First-principles data

At the DFT (PBEsol) level, a Li_i[0] center in CuAu-I-type GaAs0.5Sb0.5 (+2.4% biaxial strain in the (001) plane, 32-atom supercell) shows a calculated ε(lowest unoccupied) − ε(highest occupied) of 0.000 eV.

At the DFT (PBEsol) level, Ge substituting for Al (site 1 of 3) in InAlN2 in P3m1 (1 in 9) shows a calculated ε(lowest unoccupied) − ε(highest occupied) of 0.000 eV.

According to rev-vdW-DF2, Ga substituting for Si (next to 4 Si) in SiGe2 in P3m1 (25% Ga) has a calculated ε(lowest unoccupied) − ε(highest occupied) of 0.000 eV.

At the DFT-LDA level, Si substituting for As (next to 2 Ga and 2 In) in In2GaAs3 in Imm2 (1 in 15) shows a calculated ε(lowest unoccupied) − ε(highest occupied) of 0.000 eV.